Simulation summary

Within RS-DDH, PbS (Cmcm) (at 2 GPa) (remark: doubtful) is found to have an extinction coefficient κ (λ = 589 nm) of 0.546.
Within r2SCAN meta-GGA, Ca2MoO4 (Cmce) (8 GPa) is found to have an extinction coefficient κ (λ = 589 nm) of 0.121, a refractive index at a wavelength of 193 nm of 1.955 and an extinction coefficient κ (λ = 193 nm) of 0.922.